Simulation summary

PBEsol predicts that Nb2CaBaO6 (space group Fm-3m, cubic) (at a pressure of 7.5 GPa) has a volume per atom of 12.6 Å3/atom.
PBEsol predicts that IrCo3Sb4TeSe3 (space group R3, rhombohedral) has a calculated E_g of 0.36 eV.